{"compound": "CrGa3", "space_group": "P42/mnm", "system": "neutral Ga-on-Cr antisite, 32-atom cell, Ga-rich", "method": "r²SCAN+rVV10", "defect formation energy [eV]": 1.78}
{"compound": "Na3Ba3PBi2", "space_group": "P31m", "system": "neutral Bi vacancy, 27-atom cell, from the pure elements", "method": "HSE06", "remark": "doubtful: it includes the strain energy of another functional's geometry", "defect formation energy [eV]": 3.69}
{"compound": "AgAu2Pd5", "space_group": "Pbam", "system": "neutral V_Pd defect (site 2 of 3), 32-atom cell, μi = μi(pure element)", "method": "HSE06", "remark": "doubtful: it includes the strain energy of another functional's geometry", "defect formation energy [eV]": 1.22}
{"compound": "TiMo3Te8", "space_group": "Pmm2", "system": "neutral Mo vacancy (site 3 of 3), 24-atom cell, from the pure elements", "method": "r²SCAN+rVV10+SOC", "remark": "doubtful: it includes the strain energy of another functional's geometry", "defect formation energy [eV]": 1.93}